Computed values

amorphous SiO2 with 4.1 OH per nm², Mo(CO)6 adsorbed on a full inhibitor layer of butyl(dimethylamino)dimethylsilane (bound by SiMe2(nBu)(NMe2) + H* → SiC6H15* + C2H7N; 2.1 per nm²), 1.45 nm² cell, gas at 10 Pa
functional: transition-state theory on rev-vdW-DF2//r2SCAN+rVV10
remark: not checked against measurements; one patch of a glass that a learned potential made; the slab has a lower form; with estimated vibrations
log10 of the fractional coverage of physisorbed or chemisorbed intact molecules in equilibrium with the gas at 250 °C, not counting reactions: -9.6

amorphous Si3N4 with 4.3 NH2 and 4.3 NH per 100 Å² of surface, HfCl4 adsorbed on a full inhibitor layer of 2,2,6,6-tetramethyl-3,5-heptanedione (enol) (bound by Hthd + NH2* → C11H19O2* + NH3; 1.7 per nm²), less one molecule per cell,, 1.16 nm² supercell, gas pressure 10 Pa
functional: transition-state theory on optB88-vdW//r2SCAN+rVV10
remark: not checked against measurements; one patch of a glass that a learned potential made; the reference layer relaxed to a lower form; the slab has a lower form; with estimated vibrations
log10 of the fractional coverage of physisorbed or chemisorbed intact molecules in equilibrium with the gas at 250 °C, not counting reactions: 0.0

clean W(110) surface, MoCl5 adsorbed on a full inhibitor layer of ethanol (bound by EtOH → C2H5O* + ½ H2; 6.7 per nm²), less one molecule per cell,, 1.48 nm² supercell, gas pressure 10 Pa
functional: transition-state theory on r2SCAN+rVV10
remark: not checked against measurements; each molecule is taken to wait as the bound ion; it binds more strongly between the inhibitors; the adsorbed precursor is ionized, so this holds only at about one per cell; the reference layer relaxed to a lower form; with estimated vibrations
log10 of the fractional coverage of physisorbed or chemisorbed intact molecules in equilibrium with the gas at 400 °C, not counting reactions: 0.0

OH-terminated amorphous Al2O3 (7.2 OH nm⁻²), MoO2Cl2 adsorbed on a full inhibitor layer of (dimethylamino)trimethylsilane (bound by SiMe3(NMe2) + H* → SiC3H9* + C2H7N; 2.7 per nm²), less one molecule per cell,, 1.11 nm² supercell, gas pressure 10 Pa
functional: transition-state theory on ωB97M-V//r2SCAN+rVV10
remark: not checked against measurements; one patch of a glass that a learned potential made; the slab has a lower form; with estimated vibrations
log10 of the fractional coverage of physisorbed or chemisorbed intact molecules in equilibrium with the gas at 400 °C, not counting reactions: -2.5